r2SCAN with semicore states gives an O atom (bonded to 2 Ga and 1 Zn at 1.81 to 1.97 Å) in a-InGaZnO$_4$ (cooling rate 270 K/ps) (pristine, quenched model 6) (remark: such values missed their lab check; a learned potential made the glass) a quadrupole coupling C_Q of ¹⁷O of 5.27 MHz.
LAK on r2SCAN geometries gives an O atom (bonded to 3 Ga; 3.80 Å from the defect) at an O vacancy (charge 0; the missing O was bonded to 3 Ga; nearest metals Ga at 1.4 Å, Ga at 1.5 Å, Ga at 2.3 Å, Ga at 3.2 Å and Ga at 3.6 Å) in a-Ga$_2$O$_3$ (remark: such values missed their lab check; a learned potential made the glass) a quadrupole coupling C_Q of ¹⁷O of 5.04 MHz.